Calculated properties

formula & system & method & remark & result \\
\hline
bilayer of ZrSSe (S-Zr-Se from the bottom) on HfSe$_2$ in AbC AcB stacking & stacking order: bottom → top, anions: uppercase, in-plane lattices: strained to match & r2SCAN+rVV10 & not checked against measurements & perpendicular distance between facing atomic planes of neighbouring layers 3.135 angstrom; electrostatic potential of the top vacuum region relative to the bottom one -51.3 mV; interlayer shear frequency ω$_S$ in the rigid-layer model 12.8 cm^-1; layer-breathing mode (LBM) frequency for rigid layers 29.9 cm^-1; net number of electrons transferred per unit area from the lower layer to the upper layer -0.11 ×10¹² cm⁻² \\
antiparallel bilayer of GaSe-type AlSe on GaSe in AbbA BaaB stacking & stacking order: bottom → top, anions: uppercase, in-plane lattices: strained to match & optB86b-vdW & not checked against measurements; sensitive to the choice of valence shells & perpendicular distance between facing atomic planes of neighbouring layers 3.275 angstrom \\
single SnS$_2$ sheet placed on a single polar sheet of CuBiP$_2$S$_6$ & polar layer strained into a √3×√3 on 1×1 coincidence cell at 30° rotation, its side without copper facing SnS$_2$ and its dipole pointing the opposite way & rev-vdW-DF2 & not checked against measurements & perpendicular distance between facing atomic planes of neighbouring layers 3.030 angstrom; electric potential of the vacuum above relative to the vacuum below -0.377 V \\
bilayer of GaSe-type Ga2SSe (S-Ga-Ga-Se from the bottom) on GaSe in AbbA BaaB stacking & stacking order: bottom → top, anions: uppercase, in-plane lattices: strained to match & optB86b-vdW & not checked against measurements; sensitive to the choice of valence shells & perpendicular distance between facing atomic planes of neighbouring layers 3.197 angstrom \\
bilayer of BiTeI (I-Bi-Te from the bottom) on BiTeI (Te-Bi-I from the bottom) in AbC AbC stacking & registry given bottom first, anions in caps & DFT (LDA) & not checked against measurements & perpendicular distance between facing atomic planes of neighbouring layers 3.096 angstrom; interlayer shear frequency ω$_S$ in the rigid-layer model 12.1 cm^-1; layer-breathing mode (LBM) frequency for rigid layers 23.4 cm^-1 \\
ZnBr$_2$/SnS$_2$ bilayer with CdI$_2$-type ZnBr$_2$ over SnS$_2$, antiparallel, in AbC AcB stacking & stacking order: bottom → top, anions: uppercase, in-plane lattices: strained to match & DFT (LDA) & not checked against measurements & perpendicular distance between facing atomic planes of neighbouring layers 3.000 angstrom; electrostatic potential of the top vacuum region relative to the bottom one 171.3 mV; interlayer shear frequency ω$_S$ in the rigid-layer model 17.2 cm^-1; layer-breathing mode (LBM) frequency for rigid layers 30.9 cm^-1 \\
parallel bilayer of Bi2SeTe2 in AbCaB CaBcA stacking & registry given bottom first, anions in caps & optB86b-vdW & not checked against measurements; sensitive to the choice of valence shells & perpendicular distance between facing atomic planes of neighbouring layers 2.881 angstrom \\
WSSe/WSSe bilayer (AbA BcB, bottom layer S-W-Se, top layer Se-W-S, both read upward) & 4 GPa out-of-plane compression, bottom-to-top site notation, anions capitalized & r2SCAN+rVV10 & not checked against measurements & perpendicular distance between facing atomic planes of neighbouring layers 2.969 angstrom; electrostatic potential of the top vacuum region relative to the bottom one -76.2 mV; interlayer shear frequency ω$_S$ in the rigid-layer model 22.9 cm^-1; layer-breathing mode (LBM) frequency for rigid layers 42.0 cm^-1; valence band splitting at the K point (top two bands) 100 meV; V$_{top}$ − V$_{bottom}$ (mean electrostatic potential at each layer's atoms) -73.3 mV \\
a bilayer of PtSSe (Se-Pt-S from the bottom) on GaS in AbbA BaC stacking & sites lettered from the bottom, anions in capitals, strained to a common lattice & DFT (LDA) & not checked against measurements & perpendicular distance between facing atomic planes of neighbouring layers 3.054 angstrom; electrostatic potential of the top vacuum region relative to the bottom one -755.8 mV; interlayer shear frequency ω$_S$ in the rigid-layer model 15.2 cm^-1; layer-breathing mode (LBM) frequency for rigid layers 29.0 cm^-1 \\
parallel bilayer of CdI2-type ZnBr2 on GaSe in AbbA BcA stacking & stacking order: bottom → top, anions: uppercase, in-plane lattices: strained to match & r2SCAN+rVV10 & not checked against measurements & perpendicular distance between facing atomic planes of neighbouring layers 3.321 angstrom; electrostatic potential of the top vacuum region relative to the bottom one 69.1 mV; layer-breathing mode (LBM) frequency for rigid layers 26.2 cm^-1; net number of electrons transferred per unit area from the lower layer to the upper layer -1.63 ×10¹² cm⁻² \\
AP-bilayer AlTe of the GaSe type in AbbA BaaB stacking & registry given bottom first, anions in caps & r2SCAN+rVV10 & - & perpendicular distance between facing atomic planes of neighbouring layers 3.628 angstrom; interlayer shear frequency ω$_S$ in the rigid-layer model 12.3 cm^-1; layer-breathing mode (LBM) frequency for rigid layers 23.7 cm^-1 \\
bilayer of GaSe-type GaInS2 (S-Ga-In-S from the bottom) on GaSe in AbbA BaaB stacking & stacking order: bottom → top, anions: uppercase, in-plane lattices: strained to match & optB86b-vdW & not checked against measurements; sensitive to the choice of valence shells & perpendicular distance between facing atomic planes of neighbouring layers 3.181 angstrom \\